DFT results

compound  functional  remark  result
the reaction Al(N(CH3)2)(EtCp)* → Al(EtCp)* + N(CH3)2* on Al/Ir-terminated IrAl(110)  harmonic transition-state theory on r2SCAN+rVV10//rev-vdW-DF2  the same calculation in rev-vdW-DF2 missed its lab check on barriers; the barrier may be far too high, as the path may not begin at the reactant's lowest pose  log10 of the forward rate constant in s⁻¹ (200 °C) -0.7; log10 of the forward rate constant in s⁻¹ (300 °C) 1.7; log10 of the forward rate constant in s⁻¹ (400 °C) 3.4; log10 of the backward rate constant in s⁻¹ (300 °C, per site at unit coverages) 5.3
reaction Ru(EtCp)2* → Ru(EtCp)* + (EtCp)* on Ru(10-11)  harmonic transition-state theory on optB88-vdW//rev-vdW-DF2  the same calculation in rev-vdW-DF2 missed its lab check on barriers; the saddle is mainly another motion than the bond's breaking  log10 of the forward rate constant in s⁻¹ (200 °C) 0.0; log10 of the forward rate constant in s⁻¹ (300 °C) 2.4; log10 of the forward rate constant in s⁻¹ (400 °C) 4.0; log10 of the backward rate constant in s⁻¹ (300 °C, per site at unit coverages) -23.5; log10 of the reaction probability per collision from the gas (300 °C) -1.0
the reaction (CH3)3CNH2* → (CH3)3CNH* + H* on Mo(110)  harmonic transition-state theory on optB88-vdW//rev-vdW-DF2  the same calculation in rev-vdW-DF2 missed its lab check on barriers  log10 of the forward rate constant in s⁻¹ (200 °C) 6.5; log10 of the forward rate constant in s⁻¹ (300 °C) 7.6; log10 of the forward rate constant in s⁻¹ (400 °C) 8.4; log10 of the backward rate constant in s⁻¹ (300 °C, per site at unit coverages) -0.3; log10 of the reaction probability per collision from the gas (300 °C) 0.0
dissociation of adsorbed CH₂CCHCCH into adsorbed CHCCHCCH and an adsorbed H atom on Si-terminated PtSi(011) (axes b < a < c)  harmonic transition-state theory on r2SCAN+rVV10//rev-vdW-DF2  the same calculation in rev-vdW-DF2 missed its lab check on barriers  log10 of the forward rate constant in s⁻¹ (200 °C) -4.5; log10 of the forward rate constant in s⁻¹ (300 °C) -1.5; log10 of the forward rate constant in s⁻¹ (400 °C) 0.7; log10 of the backward rate constant in s⁻¹ (300 °C, per site at unit coverages) -1.9; log10 of the reaction probability per collision from the gas (300 °C) 0.0
surface reaction Ti(CH₃)Cl₃* + SiH₃* ⟶ Ti(CH₃)Cl₂* + SiH₃Cl* on the Si-terminated C54-TiSi₂(111) slab  harmonic transition-state theory on r2SCAN+rVV10//rev-vdW-DF2  the same calculation in rev-vdW-DF2 missed its lab check on barriers  log10 of the forward rate constant in s⁻¹ (200 °C, per site at unit coverages) 2.0; log10 of the forward rate constant in s⁻¹ (300 °C, per site at unit coverages) 3.9; log10 of the forward rate constant in s⁻¹ (400 °C, per site at unit coverages) 5.3
dissociation of adsorbed CH₃CHC(O)CCHCHC into adsorbed CH₃CC(O)CCHCHC and H on Ir(111)  harmonic transition-state theory on rev-vdW-DF2  this method missed its lab check on barriers  log10 of the forward rate constant in s⁻¹ (200 °C) 9.3; log10 of the forward rate constant in s⁻¹ (300 °C) 10.1; log10 of the forward rate constant in s⁻¹ (400 °C) 10.6; log10 of the backward rate constant in s⁻¹ (300 °C, per site at unit coverages) 7.8
the reaction NH3* → NH2* + H* on Mo/Si-terminated tetragonal MoSi2(110)  harmonic transition-state theory on r2SCAN+rVV10//rev-vdW-DF2  the same calculation in rev-vdW-DF2 missed its lab check on barriers  log10 of the forward rate constant in s⁻¹ (200 °C) -3.1; log10 of the forward rate constant in s⁻¹ (300 °C) -0.3; log10 of the forward rate constant in s⁻¹ (400 °C) 1.6; log10 of the backward rate constant in s⁻¹ (300 °C, per site at unit coverages) 0.1; log10 of the reaction probability per collision from the gas (300 °C) -5.5
reaction Ti(CH3CH(CH3)O)3(NH2)* → Ti(CH3CH(CH3)O)3(NH)* + H* on N/Ti-terminated TiN(100)  harmonic transition-state theory on rev-vdW-DF2  this method missed its lab check on barriers  log10 of the forward rate constant in s⁻¹ (200 °C) -0.4; log10 of the forward rate constant in s⁻¹ (300 °C) 1.9; log10 of the forward rate constant in s⁻¹ (400 °C) 3.6; log10 of the backward rate constant in s⁻¹ (300 °C, per site at unit coverages) 8.0
dissociation of adsorbed C₂H₅ into adsorbed CH₃CH and H on Rh(111)  harmonic transition-state theory on rev-vdW-DF2  this method missed its lab check on barriers  log10 of the forward rate constant in s⁻¹ (200 °C) 10.5; log10 of the forward rate constant in s⁻¹ (300 °C) 10.8; log10 of the forward rate constant in s⁻¹ (400 °C) 11.1; log10 of the backward rate constant in s⁻¹ (300 °C, per site at unit coverages) 6.9
the reaction Ni(CH3N(CH2)CH2CH2N(CH3)CH3)* → Ni* + CH3N(CH2)CH2CH2N(CH3)CH3* on Ni/Si-terminated NiSi(111)  harmonic transition-state theory on rev-vdW-DF2  this method missed its lab check on barriers; the surface itself rearranges  log10 of the forward rate constant in s⁻¹ (200 °C) 3.6; log10 of the forward rate constant in s⁻¹ (300 °C) 5.1; log10 of the forward rate constant in s⁻¹ (400 °C) 6.3
NbBr₅* + Si* → NbBr₄* + SiBr* on Si-terminated NbSi₂(101̄2)  harmonic transition-state theory on RPBE//rev-vdW-DF2  further bonds break past the saddle  log10 of the forward rate constant in s⁻¹ (200 °C, per site at unit coverages) 7.4; log10 of the forward rate constant in s⁻¹ (300 °C, per site at unit coverages) 8.3; log10 of the forward rate constant in s⁻¹ (400 °C, per site at unit coverages) 9.0; log10 of the backward rate constant in s⁻¹ (300 °C, per site at unit coverages) -0.6
fragmentation of adsorbed MoO(OH) into MoO and OH adspecies on Si-terminated Mo₅Si₃(110)  harmonic transition-state theory on optB88-vdW//rev-vdW-DF2  the same calculation in rev-vdW-DF2 missed its lab check on barriers; only an estimate, as no saddle converged  log10 of the forward rate constant in s⁻¹ (200 °C) 7.9; log10 of the forward rate constant in s⁻¹ (300 °C) 8.7; log10 of the forward rate constant in s⁻¹ (400 °C) 9.3; log10 of the backward rate constant in s⁻¹ (300 °C, per site at unit coverages) 11.0
Co(CO)₃* dissociation into Co(CO)₂* and CO* on the Al/Co-terminated CoAl(110) surface  harmonic transition-state theory on optB88-vdW//rev-vdW-DF2  the same calculation in rev-vdW-DF2 missed its lab check on barriers; an earlier saddle may be higher  log10 of the forward rate constant in s⁻¹ (200 °C) 9.5; log10 of the forward rate constant in s⁻¹ (300 °C) 10.2; log10 of the forward rate constant in s⁻¹ (400 °C) 10.6; log10 of the backward rate constant in s⁻¹ (300 °C, per site at unit coverages) 5.1
H–O bond scission in OH* to give H* and O* on CsCl-structured RuSi(110) with mixed Ru/Si termination  harmonic transition-state theory on RPBE//rev-vdW-DF2  -  log10 of the forward rate constant in s⁻¹ (200 °C) -2.3; log10 of the forward rate constant in s⁻¹ (300 °C) 0.2; log10 of the forward rate constant in s⁻¹ (400 °C) 2.0; log10 of the backward rate constant in s⁻¹ (300 °C, per site at unit coverages) 2.7
reaction Al(CH3CH(CH2)CH3)(CH3CH(CH3)O)* → Al(CH3CH(CH3)O)* + CH3CH(CH2)CH3* on Al-terminated γ-TiAl(110)  harmonic transition-state theory on rev-vdW-DF2  this method missed its lab check on barriers  log10 of the forward rate constant in s⁻¹ (200 °C) 2.5; log10 of the forward rate constant in s⁻¹ (300 °C) 4.3; log10 of the forward rate constant in s⁻¹ (400 °C) 5.6; log10 of the backward rate constant in s⁻¹ (300 °C, per site at unit coverages) 11.0
the reaction CNH2* → NH2* + C* on Al-terminated Al3Ta(110)  harmonic transition-state theory on r2SCAN+rVV10//rev-vdW-DF2  the same calculation in rev-vdW-DF2 missed its lab check on barriers  log10 of the forward rate constant in s⁻¹ (200 °C) 4.8; log10 of the forward rate constant in s⁻¹ (300 °C) 6.3; log10 of the forward rate constant in s⁻¹ (400 °C) 7.3
the reaction TiCpCl* → TiCl* + (Cp)* on Si-terminated TiSi(210) (axes b < c < a)  harmonic transition-state theory on RPBE//rev-vdW-DF2  DFT didn't follow the whole path  log10 of the forward rate constant in s⁻¹ (200 °C) -5.1; log10 of the forward rate constant in s⁻¹ (300 °C) -1.8; log10 of the forward rate constant in s⁻¹ (400 °C) 0.5; log10 of the backward rate constant in s⁻¹ (300 °C, per site at unit coverages) 10.2
the reaction Ta(NH3)Cl4* → Ta(HCl)(NH2)Cl3* on N-terminated ε-TaN(10-11)  harmonic transition-state theory on r2SCAN+rVV10//rev-vdW-DF2  the same calculation in rev-vdW-DF2 missed its lab check on barriers; only an estimate, as no saddle converged; further bonds break past the saddle  log10 of the forward rate constant in s⁻¹ (200 °C) -4.7; log10 of the forward rate constant in s⁻¹ (300 °C) -1.3; log10 of the forward rate constant in s⁻¹ (400 °C) 1.0; log10 of the backward rate constant in s⁻¹ (300 °C) 6.3
SiClCH₃* dissociation into CH₃* and SiCl* on Co(0001)  harmonic transition-state theory on r2SCAN+rVV10//rev-vdW-DF2  the same calculation in rev-vdW-DF2 missed its lab check on barriers  log10 of the forward rate constant in s⁻¹ (200 °C) 1.9; log10 of the forward rate constant in s⁻¹ (300 °C) 3.7; log10 of the forward rate constant in s⁻¹ (400 °C) 5.0; log10 of the backward rate constant in s⁻¹ (300 °C, per site at unit coverages) 6.0
process MoO₂(NH₂)Cl₂(a) → MoO₂(HCl)(NH)Cl(a) on a β-Mo₂N(001) slab terminated by Mo/N  harmonic transition-state theory on rev-vdW-DF2  this method missed its lab check on barriers  log10 of the forward rate constant in s⁻¹ (200 °C) -0.7; log10 of the forward rate constant in s⁻¹ (300 °C) 1.8; log10 of the forward rate constant in s⁻¹ (400 °C) 3.5; log10 of the backward rate constant in s⁻¹ (300 °C) 11.4
dissociation of adsorbed CH₃C(O)NCH₂ into adsorbed CH₃C(O)NCH and H on Ni(111)  harmonic transition-state theory on r2SCAN+rVV10//rev-vdW-DF2  the same calculation in rev-vdW-DF2 missed its lab check on barriers  log10 of the forward rate constant in s⁻¹ (200 °C) 7.1; log10 of the forward rate constant in s⁻¹ (300 °C) 8.2; log10 of the forward rate constant in s⁻¹ (400 °C) 8.9; log10 of the backward rate constant in s⁻¹ (300 °C, per site at unit coverages) 7.9; log10 of the reaction probability per collision from the gas (300 °C) 0.0
the reaction C2H5* → CH3CH* + H* on Sc/Si-terminated ScSi(010) (axes c < a < b)  harmonic transition-state theory on RPBE//rev-vdW-DF2  -  log10 of the forward rate constant in s⁻¹ (200 °C) -3.3; log10 of the forward rate constant in s⁻¹ (300 °C) -0.4; log10 of the forward rate constant in s⁻¹ (400 °C) 1.6; log10 of the backward rate constant in s⁻¹ (300 °C, per site at unit coverages) 5.6
loss of one H atom from adsorbed CH₃CH(C)CH₃ to the Al/Ni-terminated NiAl(110) surface, leaving CH₃C(C)CH₃* and H*  harmonic transition-state theory on rev-vdW-DF2  this method missed its lab check on barriers  log10 of the forward rate constant in s⁻¹ (200 °C) 6.4; log10 of the forward rate constant in s⁻¹ (300 °C) 7.6; log10 of the forward rate constant in s⁻¹ (400 °C) 8.5; log10 of the backward rate constant in s⁻¹ (300 °C, per site at unit coverages) 6.1
elementary step CH₃NC* + O* → CH₂NC* + OH* on Cu(111)  harmonic transition-state theory on optB88-vdW//rev-vdW-DF2  the same calculation in rev-vdW-DF2 missed its lab check on barriers  log10 of the forward rate constant in s⁻¹ (200 °C, per site at unit coverages) 6.9; log10 of the forward rate constant in s⁻¹ (300 °C, per site at unit coverages) 7.8; log10 of the forward rate constant in s⁻¹ (400 °C, per site at unit coverages) 8.4; log10 of the backward rate constant in s⁻¹ (300 °C, per site at unit coverages) 10.0